Computed values

NaTlBaO₃ (C2/c) by HSE06 hybrid DFT → computed smallest direct gap 2.41 eV, computed electronic band gap E_g with SOC included 2.40 eV, computed min. direct gap (incl. SOC) 2.40 eV
LaTeCl (Pnma) by HSE06 hybrid DFT → computed smallest direct gap 1.54 eV, computed electronic band gap E_g with SOC included 1.33 eV, computed min. direct gap (incl. SOC) 1.33 eV
Al₂Np₂O₅ (P4/mmm) by HSE06 hybrid DFT → computed smallest direct gap 1.82 eV
CsPBr₃ (P1̄) by HSE06 hybrid DFT → computed smallest direct gap 2.61 eV, computed electronic band gap E_g with SOC included 2.58 eV
C₈H₅BrN₄ (P2₁/c) by HSE06 hybrid DFT → computed smallest direct gap 3.97 eV, computed electronic band gap E_g with SOC included 3.97 eV
Cs3KIn2Br6 (C2/m) by HSE06 hybrid DFT → computed smallest direct gap 4.01 eV, computed electronic band gap E_g with SOC included 3.67 eV
Cr2O3F (Imma) by HSE06 hybrid DFT → computed smallest direct gap 0.14 eV
Yb(O₂)F₂ (C2/m) by HSE06 hybrid DFT → computed smallest direct gap 2.56 eV
YTiF₆ (Immm) by r²SCAN+U → computed smallest direct gap 1.84 eV
CsYbCoO₃ (Cmcm) by HSE06 hybrid DFT → computed smallest direct gap 3.53 eV
C4H6ClLiO6 (P-1) by GW (G₀W₀@r²SCAN) → computed smallest direct gap 9.45 eV, quasiparticle weight at the valence band maximum 0.82, Z factor at the conduction band edge 0.84
NiFePa₂O₈ (I4̄) by HSE06 hybrid DFT → computed smallest direct gap 2.55 eV, computed electronic band gap E_g with SOC included 2.42 eV
Fr₂RbAmF₆ (R3̄m) by HSE06 hybrid DFT → computed smallest direct gap 3.75 eV
Hg(SeH)Br (Cm) by HSE06 hybrid DFT → computed smallest direct gap 2.16 eV, computed electronic band gap E_g with SOC included 2.09 eV, computed min. direct gap (incl. SOC) 2.11 eV
MgNiGe2O6 (C2/c) by HSE06 hybrid DFT → computed smallest direct gap 4.30 eV
Na3SrB5O10 (P-1) by HSE06 hybrid DFT → computed smallest direct gap 6.53 eV, computed electronic band gap E_g with SOC included 6.42 eV
Y2Au5F21 (P2/c) by HSE06 hybrid DFT → computed smallest direct gap 4.16 eV, computed electronic band gap E_g with SOC included 4.03 eV, computed min. direct gap (incl. SOC) 4.08 eV
CoV₃O₈ (P1) by HSE06 hybrid DFT → computed smallest direct gap 2.24 eV
CsCu₂PuCl₈ (P3̄m1) by HSE06 hybrid DFT → computed smallest direct gap 0.59 eV
1T-LiTiS2 (P-3m1) by HSE06 hybrid DFT → computed smallest direct gap 1.49 eV
NaCd₂ScCl₈ (P2/m) by HSE06 hybrid DFT → computed smallest direct gap 4.84 eV, computed electronic band gap E_g with SOC included 4.76 eV
CaMnMo₂O₈ (I4̄m2) by HSE06 hybrid DFT → computed smallest direct gap 4.58 eV
Cs2AgF3 (C2/c) by HSE06 hybrid DFT → computed smallest direct gap 4.36 eV, computed electronic band gap E_g with SOC included 4.32 eV
Th2S3-type titanium(III) oxide (Pnma) by HSE06 hybrid DFT → computed smallest direct gap 1.44 eV